Hf$_{6}$CN [P$\bar{3}$1c] by rev-vdW-DF2 => electronic density of states near the Fermi level (within about 0.4 eV) 0.751 states/eV per atom
(100)-oriented Mg$_{4}$MnSTe$_{4}$ surface [I$\bar{4}$], thickness t = 14.7 Å by PBEsol => mean distance to the closest neighbouring atom 2.593 Å, z$_{max}$ − z$_{min}$ of the slab's atomic positions 13.74 Å, shortest interatomic distance 2.464 Å
Au$_{3}$In$_{2}$Sb$_{2}$ [P$\bar{1}$] by vdW-DF-C09 => computed bandgap 0.0 eV
Mn$_{3}$PtNi$_{4}$ [Cmmm], point defect $\mathrm{Zn_{Pt}}$, 1/4 substitution by r²SCAN => lattice parameter a 5.471 Å, unit cell dimension b 10.91 Å, c-axis lattice parameter 3.300 Å, average distance from the impurity site to the 12 nearest atoms 2.583 Å, atomic volume change ΔΩ/Ω$_{0}$ -0.871 %
MgCoPd$_{6}$ [P4/mmm], point defect $\mathrm{Cd_{Pd}}$ (next to 4 Mg and 8 Pd), 1/24 substitution by PBEsol => electronic density of states near the Fermi level (within about 0.4 eV) 1.053 states/eV per atom, spin polarization near E$_{F}$ -36.10 %, net spin magnetic moment per cell 12.54 Bohr magnetons, largest single-site spin moment (m$_{max}$) 2.089 Bohr magnetons
(010)-oriented BaSI surface [C2/m], thickness t = 12.7 Å by HSEsol+SOC => computed bandgap 2.6 eV
Sc$_{2}$Ru$_{3}$Co [R$\bar{3}$m], point defect $\mathrm{Au_{Co}}$, 1/4 substitution by r²SCAN => electronic density of states near the Fermi level (within about 0.4 eV) 0.854 states/eV per atom, spin polarization near E$_{F}$ -16.54 %, net spin magnetic moment per cell 2.3 Bohr magnetons, largest single-site spin moment (m$_{max}$) 1.470 Bohr magnetons
Ti2Pt2Se7Te [Pm] by r2SCAN+rVV10 => electronic density of states near the Fermi level (within about 0.4 eV) 0.338 states/eV per atom
CmPd$_{3}$ [Pm$\bar{3}$m] by v2-sregTM (remark: not the ground state) => computed bandgap 0.0 eV
ordered SiSe$_{0.5}$S$_{0.5}$ [C2] by LDA (remark: doubtful: it relaxed to a cell whose proportions differ from the given one's by over 8%) => average volume per atom 23 A^3/atom
CeRuSn [C2/m] by HSE12s => computed bandgap 0.0 eV
HfTi$_{3}$VN$_{5}$ [Cm], neutral point defect $\mathrm{O_{i}}$, 30-atom supercell by PBEsol => electronic density of states near the Fermi level (within about 0.4 eV) 0.404 states/eV per atom
VRu$_{4}$Ge$_{3}$ [I4/mmm] by PBEsol => computed bandgap 0.0 eV
(010)-oriented KCNSe surface [P2$_{1}$/c], thickness t = 7.5 Å by HSE12 => computed minimum vertical band gap 4.982 eV
(001)-oriented K$_{4}$InBr$_{5}$ surface [I4/m], thickness t = 6.5 Å by PBEsol => CBM depth below vacuum 1.3 eV
(100)-oriented CoNiGe surface [Pmc2$_{1}$], thickness t = 9.4 Å by HSE06 (remark: doubtful) => electron work function 4.7 eV
(100)-oriented YZnRhGe$_{2}$ surface [I$\bar{4}$m2], thickness t = 4.0 Å by LDA => electron work function 4.2 eV
HfCuSiAs [P4/nmm], (100) surface, 3.6 Å film by PBEsol => surface energy γ 1.6 J/m²
ordered Ta$_{0.25}$Nb$_{0.75}$Co$_{2}$Al [Pm$\bar{3}$m] by MACE-MPA-0 (machine-learned potential) => average volume per atom 13 A^3/atom
SrCu$_{2}$Se$_{2}$ [P$\bar{3}$m1], neutral point defect $\mathrm{V_{Sr}}$, supercell size: 45 atoms, reference: pure elements by MACE-MPA-0+D3(BJ) (machine-learned potential) => energy of formation 3.6 eV
LiCd$_{2}$AlSe$_{4}$ [I$\bar{4}$], neutral point defect $\mathrm{V_{Al}}$, 40-atom supercell by PBEsol => net spin magnetic moment per cell 1 Bohr magnetons, largest single-site spin moment (m$_{max}$) 0.182 Bohr magnetons
Ca2MgS3 [P-3m1], Li substituting for Mg, 1 in 4 by HSE06 (remark: doubtful) => net spin magnetic moment per cell 0.250 Bohr magnetons, largest single-site spin moment (m$_{max}$) 0.026 Bohr magnetons
V$_{3}$Cr$_{3}$Pd$_{2}$ [R32] by rev-vdW-DF2 => largest single-site spin moment (m$_{max}$) 0.000 Bohr magnetons
Co$_{2}$Pt, film, in (001) orientation,, thickness of about 11 Å, with substitution of the outermost Co by Fe by PBEsol+DMFT => largest local d moment surviving at long times in the paramagnet 2.724 Bohr magnetons, maximum short-time (τ = 0) d-shell moment 2.902 Bohr magnetons